DFT results

compound; symmetry; system; functional; remark; result
Ag7Cu; C2/m; -; SevenNet-0 (machine-learned potential); without LO-TO splitting; highest phonon wavenumber at q = 0 (without LO–TO splitting) 175 1/cm
KNbO3; Pm-3m; at 4 GPa; DD-r2SCANH; -; theoretical direct band gap 4.063 eV
Sr5Cd; No. 123; -; r²SCAN; -; E_f -0.11 eV atom⁻¹
TaTi2Se6; No. 12; lattice parameters set to TaSn2Se6 values; rVV10; -; "density of electronic states g(E) within roughly 0.2 eV on either side of the Fermi level 0.697 states/eV per atom; spin polarization around the Fermi energy 60.35 %; largest on-site spin moment 0.336 Bohr magnetons"